Calculated properties

a short-circuited Rh(001)/KNbO3(001)/Rh(001) capacitor with a tetragonal P4mm film (16-cation-plane film, NbO2-terminated at the bottom and KO-terminated at the top, Rh (fcc) strained to the film in-plane lattice, sharp interfaces, single domain, polarization up, toward the top electrode) was studied in spin-polarized r2SCAN+rVV10 on geometries relaxed without spin (remark: the same calculation in HSE06 missed its lab check; sensitive to the k-mesh; a band edge is near the Fermi level in r2SCAN+rVV10, so carriers may spill into the film), where its electron barrier Φe at the interface with negative bound polarization charge equals 0.17 eV, its n-type SBH (polarization into the interface) equals 0.03 eV, its φBp at the interface where P points from the electrode into the film equals 1.81 eV and its hole SBH at the interface on the head side of the polarization vector equals 1.95 eV.
The adsorbed product of the step O-Ta(NMe2)4* + H → O-Ta(NMe2)3* + HNMe2 (earlier: Ta(NMe2)5 binds at O-H and loses NMe2 as HNMe2) on hydroxylated α-cristobalite SiO2(101) (single silanols, 4.9 OH/nm²) (θ = 0.61 nm⁻²) was studied in r2SCAN on r2SCAN+rVV10 geometries (remark: the product may have lower forms), where its ΔE_vac (adsorbate-covered minus adsorbate-free surface) equals -0.77 eV.